Simulation summary

PBEsol gives the (010) surface of RuB in Immm (7.4 Å film) a work function Φ of 5.51 eV. vdW-DF gives a (101) slab of La5Cu4Zn in P4/mmm, #123 (14.1 Å thin film) a work function Φ of 2.61 eV. PBEsol predicts that a thin film exposing the (001) face of Mn4GeS8 (thickness: approx. 14 Å, indexing: ordered cell, substitution: Te for outermost S) (remark: doubtful) has a work function Φ of 3.88 eV. HSE06 gives a (0001) slab of V3N2 in R-3c, #167 (7.1 Å thin film) a work function Φ of 5.27 eV.